First-principles data

According to r²SCAN, nitrogen-site carbon (next to 5 In and 1 Sc) in ordered Sc$_{0.5}$In$_{0.5}$N (No. 51) (1 out of 16) has a lattice parameter a of 6.469 Å, a lattice parameter b of 3.245 Å, a unit cell dimension c of 9.220 Å, an average distance from the dopant site to its 6 nearest neighbors of 2.310 Å and a relative change in volume per atom of 0.734 %.
According to PBEsol, AgPSe (No. 62) has a B$_0$ of 58 GPa.
According to r²SCAN, platinum-site iridium in RhPtSi (No. 216) (1 out of 8) has a ΔE$_{sub}$ of 0.52 eV.
According to r²SCAN, a neutral tellurium vacancy defect (site 1 of 5) in Zn$_6$SeTe$_5$ (No. 6) (periodic cell with 24 atoms) has a calculated widest band gap in the vicinity of the Fermi level of 0.833 eV and a calculated energy gap between occupied and unoccupied states of 0.833 eV.
According to HSE06, a Sr$_3$In$_4$Ge$_2$(110) slab (No. 12) (4.3 Å slab) (remark: doubtful: it includes the strain energy of another functional's geometry) has a surface formation energy of 0.66 J/m^2.
At the PBEsol level, a MgCdHg$_3$S$_5$(11$\bar{2}$0) slab (No. 160) (6.2 Å slab) shows a surface formation energy of 0.38 J/m^2.
At the r²SCAN+D3(BJ) level, a free-standing 2D crystal of TaPdTe$_2$ (No. 14) (2 monolayers) shows a cleavage energy E$_{cl}$ of 0.51 J/m^2.
According to M11, Ta$_2$SnO$_6$ (No. 12) has a calculated E$_{gap}$ of 8.59 eV.
According to PBEsol, a HfZrMoIr(110) slab (No. 216) (9.2 Å slab) has a surface formation energy of 2.49 J/m^2.
According to HSE06, a CaTl$_2$Br$_4$(100) slab (No. 12) (6.1 Å slab) has a surface formation energy of 0.07 J/m^2.
At the r²SCAN level, a MgSc$_2$N(11$\bar{2}$0) slab (No. 194) (8.0 Å slab) shows a workfunction of 3.28 eV.
At the r²SCAN level, niobium-site hafnium (next to 2 As and 4 P) in TaNbAsP (No. 1) (1 out of 12) shows a calculated energy gap between occupied and unoccupied states of 0.000 eV.
According to HSE06, the (100) surface of ZrNi2In5 (I4/mmm) (6.5 Å film) has a density of states within about 0.2 eV of the Fermi energy of 0.413 states/eV per atom.
According to HSEsol, a Ni$_3$Sn$_2$Sb(110) slab (No. 63) (17.7 Å slab) has a workfunction of 4.71 eV.
At the WC level, La$_3$Ag$_3$Zn$_8$ (No. 12) shows a density of states within about 0.4 eV of the Fermi energy of 0.569 states/eV per atom.
At the r²SCAN+rVV10 level, a neutral Pt-on-Mg antisite in Mg3Y3PtCuAl (P3) (27-atom cell, from the pure elements) (remark: doubtful: it includes the strain energy of another functional's geometry) shows a defect formation enthalpy ΔH$_f$ of -1.20 eV.